Simulation summary

According to r²SCAN + SOC, electrons as charge carriers in PbO2 (lead(IV) oxide) [C2/m] (remark: The undoped crystal's own electrons and holes change the coefficient by 10 μV/K or more up to 10¹⁸ per cm³ at 300 K, up to 10¹⁹ at 600 K and up to 10¹⁹ at 900 K, and the second set's often at heavier doping and lower temperature too. Those values hang on the gap, and on giving electrons and holes the same relaxation time. r2SCAN usually makes a gap too narrow. HSE06 gives these bands a gap of 0.77 eV) has a maximum power factor per unit relaxation time (PF/τ) for Seebeck magnitudes ≥ 100 μV/K at 600 K of 4.7 ×10¹⁰ W/(m K² s) and a maximum power factor per unit relaxation time (PF/τ) for Seebeck magnitudes ≥ 100 μV/K at 900 K of 7.3 ×10¹⁰ W/(m K² s). According to r2SCAN, Lu2O2S (lutetium oxysulphide) [P-3m1] has an enthalpy of formation of -3.46 eV/atom. According to r²SCAN + SOC, Cu1 Dy1 Ge1 [P63mc] (remark: The undoped crystal's own electrons and holes change the coefficient by 10 μV/K or more up to 10²¹ per cm³ at 300 K, up to 10²¹ at 600 K and up to 10²¹ at 900 K, and the second set's often at heavier doping and lower temperature too. Those values, of which some even have their sign reversed, hang on the overlap, and on giving electrons and holes the same relaxation time. r2SCAN can close a real gap. In the DFT code and without spin-orbit coupling, HSE06 gives these bands no gap) has a n_i at 300 K of 5.8e+20 per cm³, a n_i at 600 K of 6.4e+20 per cm³ and a n_i at 900 K of 7.3e+20 per cm³. At the r²SCAN+rVV10 level, F1 O1 Rh1 [Pmmn] shows a highest phonon frequency ω_max of 632 cm^-1, a maximum ω_LO(Γ) of 627 cm^-1, a first moment of the normalized phonon density of states of 376 cm^-1, a Debye temperature from the mean phonon frequency of 721 K, a maximum phonon gap width Δω_max of 101 cm^-1 and a ZPE of 69.9 meV atom⁻¹.